Calculated properties

R-3m Ca2PI(0001) on a P-3m1 SnS2(0001) substrate | r²SCAN+rVV10 | work of separation 0.13 J/m2 | minimum interfacial distance 3.58 Å | interface dipole -0.28 eV
Fm-3m Li2Se(111)/R-3 BaSnF6(11-20) | r²SCAN+rVV10 with HSE06 band edges | Ev(Li2Se) - Ev(BaSnF6) 6.02 eV | Ec(Li2Se) - Ec(BaSnF6) 1.95 eV
CaB2Se6 in bilayer form | r²SCAN+rVV10 (remark: this method failed a lab check: work of separation) | work of separation 0.343 J/m2
P6/mmm BaAg5(11-21) on Pna21 ZnGeN2(010) | r²SCAN+rVV10 with HSE06 band edges (remark: this method failed a lab check: a barrier's change between two metals on one substrate) | n-type Schottky barrier height 1.50 eV | p-type Schottky barrier height 1.76 eV
Rh2Si/Si(100), with interfacial As | r²SCAN | interface energy 0.40 J/m2
Ir(001)/O-terminated delafossite-structured PtCoO2(0001) interface | r²SCAN+rVV10 | work of separation 2.85 J/m2 | work of adhesion (capped at twice the metal surface energy) 2.85 J/m2 | contact angle θ 101 deg | interfacial spacing d 1.97 Å
Pd(001) on Ca-ended CaSnO3(010) (orthorhombic perovskite structure) | r²SCAN+rVV10 | interfacial spacing d 2.31 Å
Tl(0001)/bixbyite-structured Sc2O3(110) interface | r²SCAN+rVV10 | interfacial spacing d 2.48 Å